{"formula": "rhodium (111) surface, bare before adsorption, with 1.3 × 10¹⁴ S atoms/cm² adsorbed", "case": "removal of one surface atom as Rh(g), surface unit cell of 0.75 nm²", "xc": "rev-vdW-DF2//r2SCAN+rVV10", "remark": "not checked against measurements; an upper bound; its electronic state is in doubt; r2SCAN+rVV10's magnetism here may be an artefact", "removal energy at the easiest site found, with any ligands taken from the surface [eV]": 7.76}
{"formula": "indium(III) phosphide (InP)", "case": "In_P defect, N↑ − N↓ equivalent to 2 μB at q = +2 and 3 μB at q = +1", "xc": "HSE06", "remark": "the spin is unsure; such values missed their lab check", "E(q = +2, Req of q = +1) − E(q = +2, Req of q = +2) [eV]": 0.26, "Huang-Rhys parameter for charge state +2, from the relaxed geometry of charge state +1": 26, "effective phonon energy ħΩ in charge state +2, along the +2/+1 configuration coordinate [meV]": 9, "E(q = +1, Req of q = +2) − E(q = +1, Req of q = +1) [eV]": 0.47, "Huang-Rhys parameter for charge state +1, from the relaxed geometry of charge state +2": 29, "effective phonon energy ħΩ in charge state +1, along the +2/+1 configuration coordinate [meV]": 16}
{"formula": "the gas-phase dissociative ionization e⁻ + SbMe2(NEt2) → SbMe2 + NEt2⁺ (rearranged) + 2 e⁻", "xc": "PBE0-D3(BJ)//ωB97X-D3(BJ)", "remark": "not checked against measurements", "0 K thermochemical threshold energy [eV]": 7.24}
{"formula": "Cl on O's site in amorphous In-Ga-Zn oxide (In:Ga:Zn = 4:1:1)", "xc": "HISS", "remark": "a learned potential made the glass; not checked against measurements; the sites that gave a value needn't be typical", "standard deviation over sites of the reaction energy for filling the O vacancy from ½Cl2 (charge +2 when empty, +1 when filled, Fermi level at the CBM) [eV]": 0.68}
{"formula": "amorphous In-Ga oxide (In:Ga = 1:1)", "case": "Ga atom (bonded to 5 O; 2.96 Å from the defect) at interstitial H (charge -1; as a hydroxyl; nearest metals In at 2.5 Å, In at 2.5 Å, In at 2.6 Å, In at 2.8 Å and Ga at 3.0 Å)", "xc": "LAK on r2SCAN geometries", "remark": "such values missed their lab check; a learned potential made the glass; metals trap two of the electrons, and in HSE06 such forms are almost never as stable as charge +1; includes a lasting rearrangement of the glass", "⁷¹Ga quadrupolar coupling constant C_Q [MHz]": -15.7}
{"formula": "monoclinic hafnia", "case": "Si_Hf-In_Hf pair, charge 0, spin 1/2, about C1 symmetry, nucleus: Hf with 7 O at 2.05 to 2.23 Å, 3.1 Å from the atom with the most spin", "xc": "HSE06", "remark": "a lower, rearranged state exists", "Voronoi atomic spin population ρ [electrons]": -0.004, "d-projected spin magnetization within the atom's PAW sphere [electrons]": -0.004}
{"formula": "inward boron diffusion at PtSi(011) (Si-terminated)", "case": "b<a<c, 1.3 B/nm², from the preferred site on the surface down to the preferred site no deeper than 2.37 Å", "xc": "BEEF-vdW + harmonic transition-state theory on rescaled rev-vdW-DF2 geometries and vibrations", "remark": "not checked against measurements; metastable, as a structure with a displaced host atom lies lower; a lower route may have been missed; a lower minimum on the outer side makes the barrier from there higher; the saddle leads to a state with a displaced host atom", "log₁₀[k(200 °C)/s⁻¹]": 0.7, "log₁₀[k(300 °C)/s⁻¹]": 2.9, "log₁₀[k(400 °C)/s⁻¹]": 4.4}
{"formula": "monoclinic zirconium dioxide", "case": "N_O-Ga_Zr pair, charge +3, at a 3-fold site of O, C1 symmetry, local vibrational mode: the highest of 2, mainly a stretch of O-N", "xc": "r2SCAN", "KE(defect N)/KE(mode)": 0.56, "normalized kinetic energy distribution (KED) weight in the mode for a neighboring O atom 1.30 Å away from the defect's N": 0.39, "normalized kinetic energy distribution (KED) weight in the mode for a neighboring O atom 1.36 Å away from the defect's N": 0.05}
{"formula": "gaseous CrO2(OH)(OiPr)", "case": "name: hydroxo(isopropoxo)dioxochromium", "xc": "PBE0-D3(BJ)//ωB97X-D3(BJ)", "remark": "not checked against measurements; the double hybrid and the other functionals disagree; the ion is at best metastable", "adiabatic IE [eV]": 9.79}
{"formula": "H-terminated Si(001)-(2×1) under −1.5% biaxial strain", "case": "neutral Bi atom on Si's site, surface cell area 2.29 nm²", "xc": "RPBE//r2SCAN+rVV10", "remark": "r2SCAN+rVV10 missed its lab check; the dopant has lost some of that site's bonds", "ΔE(9→top), negative when favorable [eV]": -0.24}
{"formula": "gas-phase dissociative electron attachment e⁻ + Zr(SiMe3)(OMe)3 → Zr(SiMe3)(OMe)2 + OCH3⁻", "xc": "PBE0-D3(BJ)//ωB97X-D3(BJ)", "remark": "not checked against measurements", "0 K thermochemical threshold energy [eV]": 3.64}
{"formula": "clean α-Al2O3(0001) surface", "case": "band of the antisymmetric Al-O stretch of O bonded to three Al and Mo (mixed with the Al-F stretch of F bonded to Al and Mo; the lower in wavenumber of 2 such; one mode per cell) at the reacting site after the step MoF6 → MoF5* + F*, 1.4 nm² supercell", "xc": "rev-vdW-DF2", "remark": "the product may have lower forms", "bond length averaged over the stretching bonds [Å]": 1.864}
{"formula": "the gas-phase oxidative addition Ir(EtCp) + HBr → IrH(EtCp)Br", "xc": "r2SCAN-D4//ωB97X-D3(BJ)", "remark": "the same calculation in ωB97M-V missed its lab check on transition metals' reaction enthalpies; strong spin-orbit coupling is left out", "enthalpy change from reactants to products at 298 K [kJ/mol]": -374.0}
{"formula": "cubic Y2O3", "sg": "Ia-3", "case": "interstitial La, in the lowest form on its migration path", "xc": "r2SCAN", "remark": "not checked against measurements", "lowest eigenvalue of the elastic dipole tensor in charge state +3, with the Fermi level at the VBM (positive for lattice expansion) [eV]": 16.3, "middle of the three eigenvalues of the elastic dipole P, charge state q = +3, Fermi level pinned at the VBM, P > 0 for expansion [eV]": 16.9, "most positive principal value of the elastic dipole tensor for charge state +3, Fermi level pinned at the VBM (positive for an expansive defect) [eV]": 16.9}
{"formula": "hexagonal lanthana", "sg": "P-3m1", "case": "Ge_La defect, N↑ − N↓ equivalent to 0 μB at q = +1 and 1 μB at q = 0", "xc": "DD-r2SCAN", "remark": "one charge is never the lowest (negative U)", "mass-weighted displacement ΔQ between charge states +1 and 0 [amu^½ Å]": 3.87, "largest shift in atomic position between the relaxed +1 and 0 charge states [Å]": 0.25}
{"formula": "bimolecular gas-phase exchange ScCl3 + Ga(CH3)3 → Sc(CH3)Cl2 + Ga(CH3)2Cl", "xc": "collision-limit rate theory on r2SCAN-D4//ωB97X-D3(BJ)", "remark": "not checked against measurements; no saddle was found, and the real rate may be far lower", "log10 k∞ at 100 °C (upper limit, k∞ in cm³ molecule⁻¹ s⁻¹)": -17.8, "log10 k∞ at 200 °C (upper limit, k∞ in cm³ molecule⁻¹ s⁻¹)": -15.7, "log10 k∞ at 300 °C (upper limit, k∞ in cm³ molecule⁻¹ s⁻¹)": -14.4, "log10 k∞ at 400 °C (upper limit, k∞ in cm³ molecule⁻¹ s⁻¹)": -13.4}
{"formula": "intermediate in the insertion reaction TiF4 + GeH2 → Ti(GeH2F)F3 in the gas phase", "case": "on the singlet surface but off the reaction path, with the old bonds as well as the new", "xc": "ωB97X-D3(BJ)", "relative entropy at 298 K and 1 bar (vs. separated reactants) [J/(mol K)]": -146.5, "d(Ti–H) of the additional bond between the reactants [Å]": 2.08, "sum of Hirshfeld charges on the atoms of the first reactant [e]": -0.18}
{"formula": "the reaction NiCp2* → Ni(cyclo[CCHCHCHCH])(Cp)* + H* on Ni/Si-terminated NiSi(111) precovered with 5.2 CH3 per nm²", "case": "1.54 nm² cell", "xc": "rev-vdW-DF2", "remark": "this method missed its lab check on clean surfaces' barriers; the barrier may be too high, as the path starts above the reactants' lowest state; the layer rearranges into a higher form than its reference, and a lower one may exist", "Ea from the adsorbed reactant [eV]": 1.34, "transition-state energy relative to the gas-phase reactant [eV]": 0.80, "transition-state destabilisation relative to the clean surface, both energies referenced to the gas (positive = less stable) [eV]": 1.74}
{"formula": "Zn_2 cluster on the clean Ta-terminated θ-TaN(0001) surface", "case": "unreacted adsorbed state", "xc": "RPBE", "remark": "the same calculation in r2SCAN+rVV10 missed its lab check", "relative energy of the upright or heaped isomer with respect to the flat-lying isomer [eV]": 0.94}
{"formula": "a Se vacancy with added NH near the interface of amorphous HfO2 on monolayer WSe2", "case": "1.6 Å into the monolayer WSe2 from interface 1", "xc": "r2SCAN+rVV10", "remark": "one site in one model; one charge is only metastable; the same calculation in HSE06 missed its lab check", "trap energy above the valence band of 1L WSe2, 0/-1 transition [eV]": 1.58}
{"formula": "otherwise H-covered Si(110)", "case": "band of the Si-H stretch of SiH bonded to three Si (3 modes per cell) at the reacting site after the step SiH2Cl2(g) → SiHCl2* + H* (at two bonded surface atoms (bare Si and bare Si)), 1.3 nm² cell", "xc": "r2SCAN+rVV10", "remark": "not checked against measurements; the product may have lower forms", "out-of-plane IR intensity per cell [km/mol]": 16}
{"formula": "clean AlN(10-10)", "case": "C atom (in C2H6N; bonded to 3 H and N; C-N 1.46 Å) of the adsorbed product of the step Ti(NMe2)4 → Ti(NMe2)3* + NMe2*, surface coverage 1.08 nm⁻²", "xc": "PBEsol ΔSCF on r2SCAN+rVV10 geometries", "remark": "its lab check passed, but had no case like this; the product may have lower forms", "C 1s binding energy (referenced to the vacuum level of the adsorbate-free surface, calibrated to one measured line) [eV]": 289.94}
{"formula": "Ag(111) (clean surface)", "case": "ordered monolayer of the amine C4H11N (R-NH2 → RNH2*, R = butyl), coverage 3.97 molecules nm⁻², 2 per surface cell", "xc": "rev-vdW-DF2", "remark": "this kind of calculation missed its lab check; not every molecule is bonded to the surface", "monolayer thickness (top atom of the uncoated surface to top atom of the molecules, excluding H) [Å]": 5.5}
{"formula": "the aqueous cleavage of the Si-N bond of Si(NHSiH3)2(NH2)-NHSiH3 (a cluster model of silicon nitride) by H3PO4 with H3O⁺", "case": "3 further explicit waters, etchant at 1 mol/L, its parts already together, associative path", "xc": "LC-ωPBE-D3(BJ)/SMD//B3LYP-D4", "remark": "this method missed its lab check; the change with temperature is unreliable; ωB97M-V's Si-N barriers are far below those from measured etch rates", "common logarithm of the transition-state theory (TST) rate per bond per second with 1 molar pre-associated etchant at 80 °C": 6.9, "common logarithm of the transition-state theory (TST) rate per bond per second with 1 molar pre-associated etchant at 160 °C": 7.6}
{"formula": "MgO", "sg": "Fm-3m", "case": "Cu on Mg's site, charge +1, spin 1, about Oh symmetry, nucleus: Cu with 6 O at 2.03 Å, part of the defect and with the most spin", "xc": "HSE06", "remark": "transition-metal guests' couplings missed their lab check; the orbital term is left out, and may be large", "dipolar ⁶³Cu hyperfine coupling A_dip (A∥ = A_iso + 2A_dip) [MHz]": 0.00}
{"formula": "reaction Co(tmeda)Cl2* + Si* → Co(tmeda)Cl* + SiCl* on Co/Si-terminated CoSi2(110)", "case": "tmeda: tetramethylethylenediamine", "xc": "optB88-vdW//rev-vdW-DF2", "remark": "the same calculation in rev-vdW-DF2 missed its lab check", "transition-state energy relative to the separately adsorbed reactants [eV]": 0.50}
{"formula": "NF3 on an isolated monolayer of WS2", "case": "molecular adsorption, coverage 0.72 nm⁻²", "xc": "r2SCAN+rVV10", "total Bader charge summed over the adsorbate atoms, net of nuclear charge [e]": -0.02, "adsorbate-induced shift of the vacuum level [eV]": 0.04}
{"formula": "antipolar o-HfO2 (Pbca) with 12.5% Gd cation substitution compensated by 3.12% vacancies on the O sublattice", "case": "εxx = εyy = 0% referred to the polar phase's (001) plane, this phase's own lowest-energy orientation, one SQS realization, Hf28Gd4O62", "xc": "r2SCAN+rVV10", "average Bader charge of Gd [e]": 2.21, "average Bader charge of Hf [e]": 2.72, "average Bader charge of O [e]": -1.37}
{"formula": "Al(N(CH3)2)3I adsorbed on Al/Cu-terminated θ-CuAl2(101)", "xc": "rev-vdW-DF2", "remark": "this method missed its lab check", "energy of formation from Al(s), CH4(g), NH3(g), HI(g) and H2(g) [eV]": 1.22}
{"formula": "O vacancy close to the interface of polar 4H-SiC surfaces with nitrided SiO2", "case": "0.6 Å into the amorphous SiO2 from interface 2, the C face, (000-1), of 4H-SiC against nitrided SiO2, total charge 0, reaction: Si-C + H2O → Si-OH + H-C", "xc": "r2SCAN+rVV10", "remark": "one path at one site in one model; an end point may not be fully relaxed; may include a change elsewhere in the stack; not checked against measurements", "TS energy referenced to the separated reactants, neutral site and gas-phase H2O [eV]": 0.97, "relative energy of the final state (zero: separated neutral site and H2O gas molecule) [eV]": -0.99}
{"formula": "(101) face of alpha-cristobalite (SiO2) bearing 4.9 OCH3 groups per square nanometer", "case": "C atom (in C6H6N; bonded to H and 2 C; one of 5 alike) of reacted aniline (split into C7H9N (with CH3 from the slab, with no bond to the surface) and H (on O)), surface coverage 0.61 nm⁻²", "xc": "r2SCAN ΔSCF on r2SCAN+rVV10 geometries", "remark": "not checked against measurements; other products may be lower", "C 1s BE shift vs. C bound to H and 2 C in aniline vapor, averaged over 5 such atoms [eV]": -0.83, "initial-state part of the C 1s shift (relative to C bonded to H and 2 C in gaseous aniline, a mean over 5 such atoms) [eV]": -0.11, "final-state (screening) part of the C 1s shift (relative to C bonded to H and 2 C in gaseous aniline, a mean over 5 such atoms) [eV]": -0.72}
{"formula": "c-indium(III) oxide", "case": "Be_In defect, Be displaced from the C2 In site on relaxation, q = +3, without phonon-carrier scattering, 1×10²⁰ defects/cm³", "xc": "PBEsol (partly with r2SCAN force constants) + T-matrix and Boltzmann transport", "remark": "the same calculation in r2SCAN missed its lab check on dopants that give free carriers; the defect's scattering is probably a little low", "phononic thermal conductivity kph at 200 K [W/m-K]": 14.4, "phononic thermal conductivity kph at 400 K [W/m-K]": 7.46, "phononic thermal conductivity kph at 600 K [W/m-K]": 5.29}